First-principles data

According to transition-state theory on r2SCAN+rVV10 (no better than guessing on published processes), the initial uptake of bis(ethylcyclopentadienyl)ruthenium after the inhibitor trimethoxy(propyl)silane (100 Pa; a full layer wherever it stays) on amorphous WO3 with 4.1 OH per nm² (a model of tungsten's native oxide) versus methylated amorphous SiO2 (a model of SiOCH), with 2.8 Si-CH3 and 1.4 OH per nm² (precursor at 10 Pa) (remark: this method missed its lab check on sticking probabilities; first steps on ideal surfaces, not a film's selectivity; one patch of a glass that a learned potential made; the slab may have a lower form; this approach missed its lab check on selectivity; uptake on SiOCH may be too high; uptake on oxidised W is rough) has a log10 of the uptake rate on oxidised W over that on SiOCH at 250 °C of -11.7 and a log10 of the uptake rate on oxidised W over that on SiOCH at 350 °C of -10.7.